Simulation summary

Q: What does SevenNet-0 (machine-learned potential) give for AuCu$_4$NiSn$_2$ in Amm2?
A: The lowest zone-centre optic mode frequency (negative when imaginary) is 53.61 cm⁻¹.